Computed values

- gaseous SiHFCl2⁺, doublet, cation of: dichlorofluorosilane: ωB97X-D3(BJ) q_Hirshfeld(Si) 0.61 e, q_Hirshfeld(H) 0.02 e, q_Hirshfeld(F) -0.12 e, q_Hirshfeld per Cl atom 0.24 e, Hirshfeld spin population ρ_spin(Si) 0.01, Hirshfeld spin population ρ_spin(H) 0.00
- gaseous SiF3(SH)⁺, doublet, cation of: trifluoro(sulfanyl)silane: ωB97X-D3(BJ) q_Hirshfeld(Si) 0.72 e, q_Hirshfeld per F atom -0.12 e, total Hirshfeld charge of the mercapto group 0.63 e, Hirshfeld spin population ρ_spin(Si) 0.04, per-atom F Hirshfeld spin population 0.01, Hirshfeld spin population on the sulfanyl ligand 0.94
- gaseous SiF2(NiPr2)⁻, singlet, anion of: (diisopropylamido)difluorosilicon: ωB97X-D3(BJ) q_Hirshfeld(Si) -0.01 e, q_Hirshfeld per F atom -0.30 e, Hirshfeld charge on the diisopropylamido ligand -0.40 e
- gaseous SiMe2(NC4H8), name: dimethyl(pyrrolidino)silicon: ωB97X-D3(BJ) q_Hirshfeld(Si) 0.26 e, net Hirshfeld charge of each methyl (CH3) ligand -0.09 e, Hirshfeld charge on the pyrrolidino ligand -0.08 e, Hirshfeld spin population ρ_spin(Si) 0.68, Hirshfeld spin population of each methyl group bound to the central atom 0.08, Hirshfeld spin population on the pyrrolidino ligand 0.15
- gaseous SiF2(NCO)⁻, singlet, anion of: difluoro(isocyanato)silicon: ωB97X-D3(BJ) q_Hirshfeld(Si) 0.04 e, q_Hirshfeld per F atom -0.29 e, Hirshfeld charge on the isocyanato ligand -0.46 e
- gaseous SiH2(OEt), name: ethoxodihydridosilicon: ωB97X-D3(BJ) q_Hirshfeld(Si) 0.28 e, min. Hirshfeld charge, single terminal H on central Si -0.08 e, highest Hirshfeld atomic charge of a terminal hydrogen bound to the central silicon -0.07 e, sum of Hirshfeld atomic charges over the ethoxo ligand -0.13 e, Hirshfeld spin population ρ_spin(Si) 0.76, lowest integrated spin density of one terminal H on the central Si (Hirshfeld partitioning) 0.06
- gaseous SiMe3(NCO), name: (isocyanato)trimethylsilane: ωB97X-D3(BJ) q_Hirshfeld(Si) 0.46 e, net Hirshfeld charge of each methyl (CH3) ligand -0.07 e, Hirshfeld charge on the isocyanato ligand -0.24 e
- gaseous SiCl2(SH)⁻, singlet, anion of: dichloro(sulfanyl)silicon: ωB97X-D3(BJ) q_Hirshfeld(Si) -0.08 e, q_Hirshfeld per Cl atom -0.32 e, total Hirshfeld charge of the mercapto group -0.28 e